formula, symmetry, case, functional, remark, result
reaction H2* → 2 H* on Ir(111) precovered with 1.2 (MeCp) per nm², -, in-plane cell area 1.61 nm², optB88-vdW//rev-vdW-DF2, not checked against measurements, ΔE_r (each adsorbed species calculated separately) -0.68 eV
elementary step COOH* + * → CO* + OH* on Mo(321), -, -, rev-vdW-DF2, not checked against measurements, ΔE_r (each adsorbed species calculated separately) -1.65 eV
a-InGaZnO4 (cooling rate 3 K/ps), -, "O atom (bonded to 2 In and 1 Ga; 1.84 Å from the defect) at an O vacancy holding two H (charge +2; as one H on metal and a hydroxyl; the missing O was bonded to 3 Ga; nearest metals Ga at 1.6 Å, Ga at 2.1 Å, Ga at 2.7 Å, Ga at 2.9 Å and In at 3.4 Å)", DFT (r2SCAN), "not checked against measurements; a learned potential made the glass; includes a lasting rearrangement of the glass; without the cell's charged background, about 0.2 eV higher per unit of positive charge; with the core hole its sign may differ", "O 1s XPS binding energy shift (initial-state approximation) referenced to the mean of all O sites in the defect-free film -0.61 eV; O 1s BE shift (initial state only, same atom, defective minus pristine) 0.26 eV"
PCl3 adsorbed on silicon (100)-(2×1) terminated with one H per dimer atom, -, "molecular adsorption, coverage 0.85 nm⁻²", rev-vdW-DF2//r²SCAN+rVV10, "not checked against measurements; at best metastable, as a reacted form is lower in r2SCAN+rVV10", E_ads (negative for stable adsorption) -0.32 eV
C15 SrPt2, -, r2SCAN-relaxed structure, LAK, -, "product of bulk resistivity and electron mean free path, ρ₀λ, for constant mean free path 12.9 ×10⁻¹⁶ Ω m²"
NbRhP, Pnma, "r2SCAN structure, axes b < a < c", r²SCAN + spin-orbit coupling + Boltzmann transport with a constant relaxation time, the same calculation in r2SCAN missed its lab check on Hall coefficients for a constant mean free path; a component's sign depends on the scattering that is assumed, "ordinary Hall coefficient R_0 at 295 K in a weak field parallel to a (negative for electron-like carriers) 0.135 ×10⁻¹⁰ m³/C; normal Hall coefficient at 295 K (low field along b, negative for n-type conduction) -4.00 ×10⁻¹⁰ m³/C; low-field ordinary Hall coeff. (295 K, B ∥ c, n-type negative) 0.822 ×10⁻¹⁰ m³/C; direction-averaged ordinary low-field Hall coefficient R_H at 295 K (negative for electrons) -1.02 ×10⁻¹⁰ m³/C"
Mo2C (molybdenum hemicarbide), Pbcn, "vacancy-mediated Al diffusion, substituting for Mo, with an Mo vacancy partner, cell setting a < c < b", optB86b-vdW on r²SCAN geometries, not checked against measurements, "E_b(solute–vacancy), with E_b > 0 for attraction 0.10 eV"
NaPd3H2, Cmmm, "geometry optimized at the r²SCAN level, axis convention c < a < b", LAK + Boltzmann transport with a constant mean free path, not checked against measurements, "[ρ(B) − ρ(0)]/ρ(0) (orbital, B ⊥ J, mean of three axes, Bλ = 100 T nm) 0.61 %; [ρ(B) − ρ(0)]/ρ(0) (orbital, B ⊥ J, mean of three axes, Bλ = 1000 T nm) 24 %; longitudinal Lorentz-force magnetoresistance Δρ/ρ_0 (three-axis mean, B × mean free path = 100 T nm) 0.30 %; longitudinal Lorentz-force magnetoresistance Δρ/ρ_0 (three-axis mean, B × mean free path = 1000 T nm) 9.2 %"
bare Cu(111) slab, -, "reaction [C6H5S]* + RuO4 → [C6H5S]ORuO3* at a full inhibitor layer of benzenethiol (bound by PhSH → C6H5S* + ½ H2; 5.4 per nm²), less one molecule per cell,, A = 1.48 nm² per cell", rev-vdW-DF2//r²SCAN+rVV10, not checked against measurements, "reaction energy with the products still adsorbed, referenced to the separated reactants -1.31 eV"
reaction CH3* → CH2* + H* on Al-terminated θ-CuAl2(001) precovered with 8.2 CH3 per nm², -, in-plane cell area 1.46 nm², rev-vdW-DF2, "this method missed its lab check on clean surfaces' barriers; the surface itself rearranges; the layer rearranges into a higher form than its reference, and a lower one may exist", "reaction barrier measured from the adsorbed reactant 1.71 eV; reverse activation barrier from the separately adsorbed products 1.54 eV; change in transition-state energy from the clean surface, with both energies relative to the gas 1.23 eV"
"atomic Cl adsorbed on bare tetragonal W2N(001), of the β-Mo2N type", -, θ = 0.68 nm⁻², vdW-DF2, "the same calculation in r2SCAN+rVV10 missed its lab check; the surface is metastable, as it has a lower form", E_ads (negative for stable adsorption) -3.92 eV; adsorption energy relative to ½ Cl2 -2.78 eV
gaseous PHEt, -, name: ethylhydridophosphorus, ωB97M-V without VV10//ωB97X-D3(BJ), -, dipole moment 1.35 D
one Cl atom filling a single Mo vacancy 2.4 Å beneath the Si-terminated (110) facet of Mo3Si, -, -, rev-vdW-DF2, "metastable, as a structure with a displaced host atom lies over 1 eV lower", h_Cl above the clean-surface top atomic plane -2.00 Å; Cl off-centering distance 0.62 Å; distance between Cl and the closest Mo atom 2.30 Å; distance between Cl and the closest Si atom 2.41 Å; Bader charge on Cl -0.75 e; largest shift in a host atom's position 0.23 Å
a 6-atom Pt cluster on monolayer MoS2, -, lowest heaped or upright form, r²SCAN+rVV10, -, shortest Pt-Pt bond length in the cluster 2.50 Å; shortest adsorbate–S(surface) distance 2.16 Å; sum of the Bader charges of the cluster atoms 0.02 e; Σm_Hirshfeld over the cluster atoms (spin only) 1.9 Bohr magnetons; cluster adhesion energy referenced to the unrelaxed gas-phase cluster in its supported shape (positive means bound) 6.18 eV
the gas-phase dissociative electron attachment e⁻ + RuCp(CO)2 → Ru(CO)2⁻ + Cp, -, -, B2GP-PLYP-D3(BJ)//ωB97X-D3(BJ), not checked against measurements, thermochemical onset at 0 K 2.79 eV
Ru(0001) (clean), -, "band of the antisymmetric C-H stretch of CH3 bonded to Si (2 modes per cell) at the reacting site before the step Cl* + SiMe3* → SiMe3Cl (earlier: SiMe3Cl dissociates at its bond to Cl), in-plane cell area of 1.0 nm²", DFT (PBEsol), not checked against measurements, I_IR per cell (E ⊥ surface) 1.9 km/mol
single molybdenum adatom on Co(0001) whose surface layer is a quarter Cr, -, -, RPBE, the added element's arrangement is assumed, "shortest adatom–Co bond length at the global-minimum site 2.24 Å; adatom height at the lowest-energy site, relative to the outermost atom of the clean surface 1.49 Å; Bader partial charge at the energetically preferred site 0.26 e; absolute value of the Hirshfeld-projected spin moment on the adatom, most stable site 0.38 Bohr magnetons"
gaseous SnI4⁻, -, "doublet, anion of: tin tetraiodide", ωB97X-D3(BJ), -, shortest Sn–I bond length (central atom to ligand) 2.782 Å; maximum centre-to-ligand Sn–I distance 2.797 Å; smallest iodine–tin–iodine angle 108 °; widest angle at tin between two Sn–I bonds 111 °
"ZnO:S (wurtzite, 4.17% of anion sites substituted)", -, unstrained Zn48O46S2 supercell, hybrid DFT (HSE06), not checked against measurements, static k value perpendicular to the c-axis at fixed strain 8.30; static dielectric constant along c at fixed strain 9.28
zinc-blende AlP, F-43m, "H on P's site, neutral, H relaxed off the site, like an interstitial beside a vacancy, 1e20 defects/cm³", HSE06 (partly with r²SCAN force constants) + T-matrix and Boltzmann transport, the same calculation in r2SCAN missed its lab check, average phonon-defect scattering rate at 1 THz due to the mass difference only 0.039 ns⁻¹; average phonon-defect scattering rate at 1.5 THz due to the mass difference only 0.20 ns⁻¹; average phonon-defect scattering rate at 2 THz due to the mass difference only 0.65 ns⁻¹; average phonon-defect scattering rate at 3 THz due to the mass difference only 3.7 ns⁻¹; average phonon-defect scattering rate at 4 THz due to the mass difference only 15 ns⁻¹; average phonon-defect scattering rate at 6 THz due to the mass difference only 59 ns⁻¹
low-cristobalite SiO2(101) carrying 4.9 single silanol (≡Si–OH) sites per nm², -, "etch step (*O)3ZrF + H2O(g) → (*O)2ZrF(OH)···*OH (H2O adding across the Zr-O back bond; Zr in place of the reacting Si atom), simulation cell of 1.63 nm²", transition-state theory on HSE06-D3(BJ)//r²SCAN+rVV10 with a CCSD(T) cluster correction, r2SCAN+rVV10 missed its lab check on barriers, decadic logarithm of the barrier-crossing frequency per vacant site in s⁻¹ from the gas at 1 Torr and 250 °C 3.5; decadic logarithm of the barrier-crossing frequency per vacant site in s⁻¹ from the gas at 1 Torr and 600 °C 3.0; log₁₀ of the surface reaction rate constant k (s⁻¹) from the adsorbed state at 25 °C -1.2; log₁₀ of the surface reaction rate constant k (s⁻¹) from the adsorbed state at 250 °C 4.9; log₁₀ of the surface reaction rate constant k (s⁻¹) from the adsorbed state at 600 °C 8.2
an adlayer of cod on Si-terminated PtSi(011) (axes b < a < c), -, "1.58 nm² cell, cod: 1,5-cyclooctadiene", optB88-vdW//rev-vdW-DF2, not checked against measurements; lies above a mixture of thinner and denser layers in rev-vdW-DF2, "E_ads per adsorbate at 1.3 nm⁻² (average, negative = bound) -2.00 eV"
gas-phase dissociative electron attachment e⁻ + MoO2Cl(NEtMe) → MoOCl(NEtMe) + O⁻, -, -, PBE0-D3(BJ)//ωB97X-D3(BJ), not checked against measurements; a ground state's spin is unsure, thermochemical onset at 0 K 4.96 eV
α-PbO2-type TiO2 with 1 Ge substituted for Ti per 16 formula units, -, "C2, zero stress", r²SCAN+rVV10, not checked against measurements; the α-PbO2-type cell's phonons weren't tested, ⟨Ti–X⟩ bond length 1.941 Å; effective number of nearest neighbors around Ti 5.6; ⟨Ge–X⟩ bond length 1.902 Å; effective number of nearest neighbors around Ge 5.9
zircon-type ZrSiO4, -, "V_Si defect, defect charge -1, electron spin 1/2, point symmetry ~C1", r²SCAN on HSE06 geometries, the state is in doubt, total oxygen spin population 1.00 electrons; total silicon spin population 0.00 electrons; total zirconium spin population 0.00 electrons
Rh (elemental rhodium), Fm-3m, platinum on the rhodium sublattice at the γ_us configuration for (111) slip by 1/6[11-2], DFT (r2SCAN), -, "Bader charge on Pt at the site closest to the fault plane -0.33 e; distance between platinum and its closest atom, for Pt on the site nearest the fault plane 2.663 Å; Q_Bader(Pt), far from the fault -0.32 e; shortest bond length of Pt in the bulk-like region away from the fault 2.706 Å; defect relaxation volume away from the fault, in the bulk-like region 1.5 Å³"
amorphous HfO2 capacitor with Ti3AlC(001) electrodes, -, O atom (bonded to 1 Al at 1.87 Å and 2 Hf at 2.10 to 2.11 Å; bonded to the added Al; 2.0 Å into the amorphous HfO2 from the electrode's outer plane) at Al on Ti's site (in the electrode's outer plane) in a stack, PBEsol ΔSCF on r²SCAN geometries, atoms' shifts narrowly missed their lab check; one small model of the interface; the stack's own moments are left out; the shift's zero is unsure by a few tenths of an eV, "E_B(O 1s) − ⟨E_B⟩(O 1s in defect-free amorphous HfO2, 3–5.5 Å from the metal) -0.02 eV; O 1s initial-state BE shift relative to the average for atoms between 3 and 5.5 Å from the metal in pristine amorphous HfO2 0.13 eV; screening part of the O 1s XPS chemical shift, measured from the mean line position 3–5.5 Å away from the metal in amorphous HfO2 with the defect absent -0.15 eV"
the reaction Al(CH3CH(CH2)CH3)2(Cp)* → Al(CH3CH(CH2)CH3)2* + (Cp)* on Al-terminated γ-TiAl(110), -, -, harmonic transition-state theory on optB88-vdW//rev-vdW-DF2, the same calculation in rev-vdW-DF2 missed its lab check on barriers; no saddle was found on the path, "log10(k_rev/s⁻¹) at 300 °C, per site at unit coverages 5.8; log₁₀ of the surface reaction probability per collision from the gas phase at 300 °C 0.0"
clean Ge(111)-(2×2) adatom reconstruction, -, "reaction B2H6(g) → BH3* + BH3(g) (dissociative adsorption; one BH3 stays on the Ge rest atom) at an adatom and the nearest rest atom (bare Ge and bare Ge), A = 1.66 nm² per surface cell", r²SCAN+rVV10, the saddle covers only part of the step, "R(B-Ge) in the transition-state geometry, new bond 2.43 Å; TS bond length of the B–B bond that is cleaved 1.89 Å; R(B-H) in the transition-state geometry, shorter of the two bonds broken 1.31 Å; R(B-H) in the transition-state geometry, longer of the two bonds broken 1.69 Å; minimum possible magnitude of the imaginary frequency at the saddle point 316 1/cm"
uncharged aqueous species [Ta(SO3)(OH)3(H2O)], -, "distorted octahedral, singlet, ligand bound by 2 O; ligand, in any protonation state: sulfite", ωB97M-V/SMD//B3LYP-D4 with no outer waters, -, lowest Wiberg bond order from Ta to the ligand's O 0.54; highest Wiberg bond order from Ta to the ligand's O 0.64; smallest Wiberg bond order among the Ta–OH bonds 0.94; highest WBI among the Ta–OH bonds 1.02; Ta–O(H2O) WBI 0.28
gaseous GeH2Cl2, -, name: dichlorogermane, ωB97M-V//ωB97X-D3(BJ), -, ΔE for cation relaxation from the neutral equilibrium structure -0.57 eV
Rh_5 cluster on a 1T-SnS2 monolayer, -, "lowest-energy structure found, unreacted with the surface", DFT (PBEsol), the same calculation in r2SCAN+rVV10 missed its lab check; a much lower form may have been missed; rests on an intact structure that is metastable against reacting with the surface; a cluster reacted with the surface in this method; the flat form isn't level, "E_b/n relative to isolated adatoms (positive = attractive) -0.26 eV; reaction energy for cluster(N) → cluster(N−1) + isolated adatom, all adsorbed 0.39 eV; formation energy per atom with respect to bulk metal 1.23 eV; mean adsorption energy per atom relative to free atoms (positive = exothermic) 5.45 eV"